Simulation summary

We ran RPBE//r²SCAN+rVV10 on the reaction Si2Cl6(g) → Si2Cl5* + Cl* (dissociative adsorption) at two neighbouring rebonded atoms at a step's foot (bare Si and bare Si) on otherwise H-saturated Si(001)(2×1) containing rebonded SB steps (A = 4.73 nm² per surface cell) (remark: r2SCAN+rVV10 missed its lab check on barriers; a higher saddle may lie on the way; the saddle covers only part of the step) and found that its activation barrier (from the adsorbed state) is 0.62 eV, its transition-state energy (relative to the separated reactants) is 0.75 eV, its reverse barrier is 2.38 eV and its overall barrier (largest rise from any state to a later one) is 0.75 eV.
We ran ωB97M-V//r²SCAN+rVV10 with a CCSD(T) cluster correction on the etch step (*NH)3SiF + HF(g) → (*NH)2SiF2 + *NH2 (HF breaking the Si-N back bond; NH in place of three of the site's O neighbours) on α-cristobalite SiO2(101) with 4.9 single silanols per nm² (1.63 nm² cell) (remark: r2SCAN+rVV10 missed its lab check on barriers) and found that its activation barrier (from the adsorbed state) is 1.25 eV, its transition-state energy (relative to the separated reactants) is 0.64 eV and its reverse barrier is 1.11 eV.
We ran rev-vdW-DF2//r²SCAN+rVV10 on the etch step (*Ge)2(*GeH)SiF + HF(g) → (*Ge)2SiF2 + *GeH2 (HF breaking the Si-Ge dimer bond) on (100)-(2×1) Si0.5Ge0.5 with one H on each dimer atom (one Si at the site coordinated before the step to F at 1.61 Å and Ge at 2.38, 2.39 and 2.45 Å, 1.22 nm² simulation cell) (remark: r2SCAN+rVV10 missed its lab check on barriers; one random arrangement of the alloy) and found that its activation barrier (from the adsorbed state) is 1.24 eV, its transition-state energy (relative to the separated reactants) is 0.97 eV and its reverse barrier is 2.26 eV.